Simulation summary

At the the study of adsorption in HSE06+D4 (starting from r2SCAN+rVV10's structures) level, the (100) surface of Ag2CdSnSe4 [I-4] shows a S adsorption energy (HSE06+D4) of -0.40 eV and a HSE06+D4 adsorption energy difference (O minus S) of 1.92 eV.

According to the study of adsorption in HSE06+D4 (starting from r2SCAN+rVV10's structures), AlSr3N3(0001) [No. 176] has a S adsorption energy (HSE06+D4) of -1.33 eV.